DFT results

xenotime HoPO4, (110) face, 4.9 Å thin film
functional: GGA-PBEsol
ionization potential: 6.67 eV

W3Ti2C2N3 (space group P3m1)
functional: r²SCAN
lattice parameter a: 2.901 Å
c-axis length: 14.04 Å

WPt3Cu2 (space group P4/mmm), (110) surface, 3.9 Å film
functional: LDA
electronic DOS in a window of about ±0.2 eV centered on the Fermi energy: 0.817 states/eV per atom

double perovskite La2MgGeO6, W_{La}, 1/6 substitution
functional: WC
total magnetic moment per cell: 3 μB
highest spin moment of any atom: 2.234 μB

HfSeH2 (space group R-3m), neutral Li_{i}, 32-atom simulation cell
functional: r2SCAN+rVV10
calculated largest spacing between adjacent energy levels near the Fermi level: 0.961 eV
calculated highest occupied to lowest unoccupied eigenvalue gap: 0.000 eV

Ir2MnV (space group P4/mmm), Ni_{Ir}, 1/16 substitution
functional: r2SCAN+rVV10
remark: doubtful
electronic DOS in a window of about ±0.4 eV centered on the Fermi energy: 0.821 states/eV per atom
spin polarization around the Fermi energy: -32.84 %
total magnetic moment per cell: 15.34 μB
highest spin moment of any atom: 3.227 μB

Pt2CoZr (space group I4/mmm)
functional: GGA-PBEsol
cell volume per atom: 15.1 A^3/atom

Al5P2AsSb2 (space group Imm2)
functional: HISS+SOC
calculated energy gap: 1.56 eV